First-principles data

[DFT-r2SCAN] TlTe in Fm-3m: density = 8.46 g/cm³, energy above competing phases = 62 meV/atom, cohesive energy = 2.40 eV/atom, states at Fermi level = 0.53 per eV per atom; vs experiment: TlTe (tetragonal, I4/mcm): density = 8.42 g/cm³
[r2SCAN+rVV10] Sc2Si2O7 in P21/c: density = 3.45 g/cm³, energy above competing phases = -32 meV/atom, cohesive energy = 6.94 eV/atom; vs experiment: Sc2Si2O7 (thortveitite, C2/m): density = 3.3 g/cm³
[r2SCAN+U] Ac2CuO4 in I4/mmm: density = 9.44 g/cm³, energy above competing phases = -22 meV/atom
[DFT-PBEsol] H3LiPd in Pm-3m: density = 4.64 g/cm³, energy above competing phases = 11 meV/atom, states at Fermi level = 0.11 per eV per atom
[r2SCAN+U] BaCu6O4 in Pnna: density = 5.80 g/cm³, energy above competing phases = 8 meV/atom
[DFT-r2SCAN] Ga2Ge3La3Li2O5 in R-3m: density = 5.65 g/cm³, energy above competing phases = 76 meV/atom, cohesive energy = 5.13 eV/atom, states at Fermi level = 0.07 per eV per atom
[DFT-r2SCAN] β-Ga: density = 6.38 g/cm³, energy above competing phases = 81 meV/atom, cohesive energy = 2.76 eV/atom, states at Fermi level = 0.31 per eV per atom; vs experiment: density = 6.22 g/cm³ (β, 256.85 K, at the melting point); Ga (Cmce): cohesive energy = 272 kJ/mol
[DFT-r2SCAN] O2V in P4_2nm, no spin: density = 4.76 g/cm³, cohesive energy = 6.01 eV/atom, states at Fermi level = 0.943 per eV per atom; vs experiment: O2V (P21/c): density = 4.65 g/cm³ (specific gravity), cohesive energy = 5.96 eV per atom (heats of formation)
[DFT-r2SCAN] B4MoOs in P-6m2: density = 9.90 g/cm³, energy above competing phases = 71 meV/atom, cohesive energy = 6.73 eV/atom, states at Fermi level = 0.28 per eV per atom
[DFT-r2SCAN] Ag4Li5Sb3 in P3m1: density = 6.22 g/cm³, energy above competing phases = 22 meV/atom, cohesive energy = 2.65 eV/atom, states at Fermi level = 0.02 per eV per atom
[DFT-r2SCAN] LaO6SbSi in P312: density = 5.61 g/cm³, energy above competing phases = 35 meV/atom, cohesive energy = 5.82 eV/atom
[DFT-r2SCAN] AlSnF5 in P2/c: density = 4.02 g/cm³, energy above competing phases = 24 meV/atom, cohesive energy = 4.83 eV/atom